DFT results

1. monoclinic RuPSe (space group P21/c), biaxially strained by +0.75% in the (001) plane: GGA-PBEsol lowest optical phonon at the zone centre (negative if imaginary) 132.6 cm⁻¹
2. cubic LiScPtSn (space group F-43m): AM05 hole mass (harmonic mean over directions) 0.352 m_e
3. orthorhombic ordered Cs0.5K0.25Rb0.25AuSe (space group Imm2): optB88-vdW electron effective mass 0.40 m_e
4. InGaAlP3 (space group Pmm2): GGA-PBEsol formation energy -0.38 eV/atom